Computed values

According to a collision-limit estimate on ωB97M(2)//PBE0-D3(BJ) with Lindemann falloff, the gas-phase reaction Cu(P(CH3)3)Cp → CuCp + P(CH3)3 (remark: not checked against measurements) has a lg(k$_{upper}$ / s⁻¹) at 300 °C, 100 Pa of N$_{2}$ of -4.7. According to a collision-limit estimate on r²SCAN-D4//PBE0-D3(BJ) with Lindemann falloff, the gas-phase reaction CH2CCHNH2 → CHCCHNH2 + H (remark: not checked against measurements) has a lg(k$_{upper}$ / s⁻¹) at 300 °C, 100 Pa of N$_{2}$ of -14.0.